Calculated properties

formula, space group, theory, volume per atom [Å3/atom]
CsRbSiS3, #12, r²SCAN+rVV10, 31
Na2CeSc2Se6, #12, r²SCAN+rVV10, 26